Calculated properties

Compound; Space group; Case; Functional; Result
Ba2CoIr3Cu2; Pm; -; DFT (r2SCAN); "calculated density 9.630 g/cc; average nearest-neighbor distance ⟨dNN⟩ 2.618 angstrom; unit-cell parameter a 6.110 angstrom; unit-cell edge length b 4.318 angstrom; lattice parameter c 7.436 angstrom; conventional-cell β 114.2 °"
half-Heusler MgPtSb; -; (110) biaxial strain, ε = +1%; DFT (r2SCAN); mean atomic volume 21 Å³/atom
Hf4BN3; Pm-3m; -; PET-OMAD-S (machine-learned potential); formation energy -1.7 eV per atom
Sc3ZnAl3Ge2; P-62m; -; DFT (PBEsol); "near-Fermi-level density of states (DOS, window half-width ≈ 0.2 eV) 0.504 states/eV per atom; Voigt–Reuss–Hill shear modulus 59.75 GPa; E_Hill 148.2 GPa; second-order elastic constant C11 167.9 GPa; second-order elastic constant C12 61.87 GPa; second-order elastic constant C13 58.57 GPa"